compound	system	method	remark	result
Si DB (three Si back bonds) with the DB atom replaced by N near the Al2O3/Si(001) interface	0.9 Å below the upper Al2O3/Si(001) interface (interface 1), in the Si	HSE06	one site in one model	net spin moment, q = -2 0.00 μ_B; length of the shortest bond formed by the N atom, with Si, charge state -2 1.744 Å; IAO charge on the nitrogen atom (q = -2) -1.05 e
titanium-doped tetragonal-phase Hf0.5Zr0.5O2 (P42/nmc), doping level 12.5% of cation sites	stress-free, Hf14Zr14Ti4O64 SQS supercell, one configuration	PBEsol	not checked against measurements; the tetragonal cell is distorted, and is tetragonal only on average	shortest pseudocubic lattice parameter 5.039 Å; intermediate axis length of the pseudocubic unit cell 5.042 Å; pseudocubic long-axis length 5.212 Å
AlMe2F adsorbed on α-cristobalite SiO2(101) with 4.9 single silanols per nm²	undissociated, 0.61 molecules/nm²	ωB97M-V//r2SCAN+rVV10	the same calculation in r2SCAN+rVV10 missed its lab check; counts from the monomer, though the vapour can be largely dimers	adsorption energy (negative if bound) -1.53 eV
isolated neutral Ar–Hg atom pair	head-on impact, CM-frame energies, lowest electronic state obtained	scalar-relativistic ωB97M-V	not checked against measurements	distance of closest approach at 1000 eV 0.625 Å; distance of closest approach at 3000 eV 0.438 Å
reaction in water with H2O2 and Hf(NH2)3(NHHf(NH2)3) as reactants and Hf(NH2)4 and Hf(NH2)3(OOH) as products	1 M undissociated species in pure water, implicit solvent only	DLPNO-CCSD(T)/CBS//B3LYP-D4 plus ωB97M-V/SMD solvation	checked against only a few measurements	ΔrG(25 °C) -64.0 kJ mol⁻¹
bcc Mo Σ3 (111)[1-10] symmetric tilt grain boundary containing Fe solute	one solute per 0.69 nm² of boundary area	RPBE	only its sign in r2SCAN was checked against measurements	change in ideal work of separation per segregant atom, Rice-Wang thermodynamic model, segregant at its most favourable site on either fracture surface (negative if embrittling) 0.31 eV
gas-phase dissociative ionization e⁻ + YCl2(SMe) → YCl2 + SMe⁺ + 2 e⁻	-	PBE0-D3(BJ)//ωB97X-D3(BJ)	not checked against measurements	Eth (thermochemical, 0 K) 12.80 eV
isolated neutral Br–Hf atom pair	spin-polarized (unrestricted), lowest state found	scalar-relativistic r2SCAN	-	mean-square total spin ⟨S²⟩ at a distance of 0.35 Å 0.75; mean-square total spin ⟨S²⟩ at a distance of 0.4 Å 0.75; mean-square total spin ⟨S²⟩ at a distance of 0.45 Å 0.75; mean-square total spin ⟨S²⟩ at a distance of 0.5 Å 0.75; mean-square total spin ⟨S²⟩ at a distance of 0.6 Å 0.75; mean-square total spin ⟨S²⟩ at a distance of 0.7 Å 0.75
one added water molecule (whole or as two hydroxyls) in amorphous In-Ga-Zn oxide (In:Ga:Zn = 4:1:1)	at a site beside a void where it rests at charge 0 as two hydroxyls, with O bonded to In at 2.17 Å, In at 2.22 Å, In at 2.26 Å, and O bonded to In at 2.24 Å, In at 2.24 Å, Fermi level at the conduction band minimum, against water vapour	HISS	a learned potential made the glass; not checked against measurements, and a related check on crystals missed; without dispersion; one site in one model; includes a lasting rearrangement of the glass	E_form, charge state 0 -1.10 eV
aqueous-phase [Cu(C2H3O2)2(H2O)3]	square pyramidal, doublet, ligand bound by 2 carboxyl O; ligand, in any protonation state: acetate	ωB97M-V/SMD//B3LYP-D4 with 12 explicit outer waters	-	total charge on the outer waters from IAO population analysis 0.01 e
H_i defect in amorphous In-Zn oxide, cation ratio In:Zn = 1:1	in charge state -1, bonded as H–O(Zn)2 with O–Zn distances 1.93, 1.94 Å, next O 1.82 Å from H	r2SCAN	a learned potential made the glass; this method's wavenumbers just missed their lab check	O-H stretching mode frequency (harmonic) 3385 cm-1; r(O–H) 0.980 Å; Bader charge of the hydrogen atom 0.61 e
amorphous oxide with a metal composition of In:Ga:Zn = 2:1:1	O atom (bonded to 3 In and 1 Zn; 2.79 Å from the defect) at interstitial H (charge -1; as H on metal; nearest metals In at 1.8 Å, Zn at 1.9 Å, Zn at 1.9 Å, Zn at 2.3 Å and Ga at 3.2 Å)	r2SCAN	such values missed their lab check; a learned potential made the glass; usually not the lowest form at this charge	C_Q(¹⁷O) 3.80 MHz; electric-field-gradient (EFG) asymmetry η 0.27
clean Si(001)-(2×1) under +3.0% biaxial strain	reaction Sb (second layer) + Si (top layer) → Sb (top layer) + Si (second layer) (direct exchange between the top two layers; the two bonded atoms swap places directly, with no adatom or vacancy to help), 2.51 nm² supercell	transition-state theory on RPBE//r2SCAN+rVV10	not checked against measurements; a bare dimer is flat rather than buckled in some state; its electronic state is in doubt; on this stretched face a flat dimer may be lower	log k (base 10, s⁻¹), 400 °C 7.0; log k (base 10, s⁻¹), 600 °C 8.4; log k (base 10, s⁻¹), 800 °C 9.3; log k (base 10, s⁻¹), 1000 °C 9.9
tBuCOOH adsorbed on amorphous Si3N4 with 4.3 NH2 and 4.3 NH per nm²	undissociated, 0.86 molecules/nm²	r2SCAN+rVV10	not checked against measurements; one small patch, and a learned potential made the glass; the surface is metastable, as it has a lower form	adsorption energy (negative if bound) -1.08 eV
Si	indium substitutional next to a platinum substitutional (In_Si–Pt_Si), q = -1	r2SCAN	such values missed their lab check; one k-point can split like atoms by about 0.3 eV; the frozen core may make Si's shifts 10 to 20% too large	initial-state Si 2p BE shift vs. pristine bulk (one atom at 3.9 Å from the defect center, lower-valued of 2 distinct environments there) -0.34 eV; Si 2p BE shift vs. defect-free bulk in the initial-state approximation (single atom 3.9 Å from the defect centre, higher-valued of 2 environments at this distance) -0.18 eV; initial-state Si 2p core-level binding energy shift relative to the pristine crystal for an atom 4.0 Å from the defect center -0.40 eV; initial-state Si 2p BE shift vs. pristine bulk (one atom at 4.1 Å from the defect center, lower-valued of 2 distinct environments there) -0.42 eV; silicon 2p initial-state chemical shift in binding energy, referenced to the perfect lattice and averaged over the 2 atoms in the higher-valued of 2 distinct sets lying 4.1 Å from the centre of the defect -0.33 eV; initial-state Si 2p core-level binding-energy shift relative to the perfect crystal, averaged over 2 atoms 4.2 Å from the defect center -0.33 eV
a-Al2SiO5	one N2 molecule, energetically preferred site in one glass model, centered 2.49 Å from the nearest atom of the unperturbed network, closest approach N–O at 2.60 Å	PBE0-D3(BJ) on r2SCAN+rVV10 geometries	not checked against measurements; a learned potential made the glass; bonds of the glass change; counted from a lower form of the glass	incorporation energy E_inc (free-gas reference, negative means bound) 0.60 eV
WCl6 adsorbed on Si-terminated tetragonal WSi2(112)	-	RPBE//rev-vdW-DF2	the same calculation in rev-vdW-DF2 missed its lab check on binding energies; some starts fell apart, so it may be short-lived	harmonic-oscillator adsorption free energy at 10 Pa, 200 °C -0.08 eV; harmonic-oscillator adsorption free energy at 10 Pa, 300 °C 0.15 eV; harmonic-oscillator adsorption free energy at 10 Pa, 400 °C 0.39 eV
gas-phase dissociative electron attachment e⁻ + nPrNH2 → NH2CH2CH2⁻ + CH3	parent molecule: propylamine	B2GP-PLYP-D3(BJ)//ωB97X-D3(BJ)	not checked against measurements	Eth (thermochemical, 0 K) 3.49 eV
amorphous oxide with a metal composition of In:Ga:Zn = 5:1:6	Zn atom (bonded to 5 O at 1.98 to 2.43 Å), quenched structure 2, no defects	LAK on r2SCAN geometries	such values missed their lab check; a learned potential made the glass	⁶⁷Zn NQCC (C_Q) -16.3 MHz
RuCp2 adsorbed on bare TiN(100)	undissociated, 0.86 molecules/nm²	RPA@PBEsol//r2SCAN+rVV10	not checked against measurements	adsorption energy (negative if bound) -0.57 eV
amorphous Al2O3 with 7.2 OH per nm²	reaction AcOH → OAc* + H* (by O-H scission; AcOH = acetic acid), 1.11 nm² cell	r2SCAN+rVV10	not checked against measurements; one patch of a glass that a learned potential made; the slab has a lower form	E(adsorbed products) − E(separated reactants), with the surface annealed -1.46 eV
gas-phase dissociative electron attachment e⁻ + RhMeCl → RhMe⁻ + Cl	-	ωB97M-V//ωB97X-D3(BJ)	not checked against measurements	Eth (thermochemical, 0 K) 2.54 eV
isolated neutral S–Te atom pair	zero of energy at infinitely separated atoms, lowest electronic state obtained	scalar-relativistic MP2	not checked against measurements; the basis may hold a barely bound electron too tightly	interaction energy at a separation of 0.4 Å 2803.7 eV
a-InGaZnO4 at a low density of 5.53 g/cm³	O atom (bonded to 2 In, 1 Ga and 1 Zn; 3.11 Å from the defect) at an O vacancy (charge +2; the missing O was bonded to 2 In and 2 Zn; nearest metals In at 2.0 Å, Zn at 2.5 Å, In at 2.6 Å, Zn at 3.1 Å and Zn at 3.3 Å)	r2SCAN	such values missed their lab check; a learned potential made the glass; includes a lasting rearrangement of the glass	C_Q(¹⁷O) -3.26 MHz; electric-field-gradient (EFG) asymmetry η 0.63
the reaction COOH* → CO2* + H* on Ru(10-15)	-	harmonic transition-state theory on r2SCAN+rVV10//rev-vdW-DF2	the same calculation in rev-vdW-DF2 missed its lab check on barriers	log₁₀ of the forward rate constant kf (s⁻¹) at 200 °C 7.2; log₁₀ of the forward rate constant kf (s⁻¹) at 300 °C 8.2; log₁₀ of the forward rate constant kf (s⁻¹) at 400 °C 9.0; log₁₀(k_−1/s⁻¹), reverse step, per site with θ = 1 for each reacting adsorbate, T = 300 °C 0.6
AlN	substitutional magnesium on the aluminum site (Mg_Al), charge 0, spin 1/2, about C3v symmetry, nucleus: Mg with 4 N at 1.99 to 2.25 Å, part of the defect, 2.25 Å from the atom with the most spin	r2SCAN on HSE06 geometries	-	²⁵Mg nuclear quadrupole coupling constant 21.0 MHz; Voronoi atomic spin population ρ 0.019 electrons
Ni(100) surface carrying 16.7 adsorbed nitrogen atoms per nm², with no termination before adsorption	0.96 nm² supercell	r2SCAN+rVV10	a rebuilt layer, which a real surface needn't reach; its electronic state is in doubt; this method missed its lab check on level shifts	electron work function 5.17 eV; work function change relative to the unmodified surface 0.12 eV
gas-phase reaction ZnMe(NEt2) → Zn(NEt2) + Me	-	a collision-limit estimate on r2SCAN-D4//PBE0-D3(BJ)	not checked against measurements	log10 of the upper limit to the high-pressure-limit rate constant (s⁻¹) at 200 °C -14.7; log10 of the upper limit to the high-pressure-limit rate constant (s⁻¹) at 300 °C -8.9; log10 of the upper limit to the high-pressure-limit rate constant (s⁻¹) at 400 °C -4.9
vacuum-separated HfO2 (110) slab containing 8 cation planes and constructed from the non-centrosymmetric orthorhombic structure (space group Pca2_1)	polar along c, each face carrying 1 × 2 Cl in place of 1 O per 36 Å²	r2SCAN+rVV10	not checked against measurements	average Bader charge per cation in cation layer 1 from each surface, both sides averaged 2.60 e; average Bader charge per cation in cation layer 2 from each surface, both sides averaged 2.64 e; average Bader charge per cation in cation layer 3 from each surface, both sides averaged 2.66 e; average Bader charge per cation in cation layer 4 from each surface, both sides averaged 2.66 e
supported Cu_3 cluster on W(110) with a half-monolayer (2×1) adlayer of O in 3-fold hollows	most favorable adsorption geometry found, cluster unreacted with the surface	RPBE	the same calculation in r2SCAN+rVV10 missed its lab check	energy gain per atom on clustering of isolated adatoms (positive if clustering is favorable) 0.18 eV; detachment energy of one atom to an isolated adatom 0.29 eV; E_f/atom, referenced to the bulk metal 0.53 eV; E_bind per atom, free-atom reference (positive = stable) 2.51 eV
isolated neutral Sc–La atom pair	CM-frame energies, classical scattering off the repulsive wall of the lowest electronic state found	scalar-relativistic PBE0	not checked against measurements	elastic momentum-transfer cross section Qm at 100 eV 4.66 Å²; elastic momentum-transfer cross section Qm at 300 eV 2.85 Å²; elastic momentum-transfer cross section Qm at 1000 eV 1.46 Å²; elastic momentum-transfer cross section Qm at 3000 eV 0.752 Å²
dissociation of SiI3OC(CH3)(CHC(CH3)(O))* into acac* and SiI3* on Si-terminated IrSi(011) (b < a < c setting)	acac: acetylacetonate	r2SCAN+rVV10//rev-vdW-DF2	the same calculation in rev-vdW-DF2 missed its lab check; only an estimate, as no saddle converged; further bonds break past the saddle	transition-state level on the energy profile, with the gas-phase reactant as zero -1.90 eV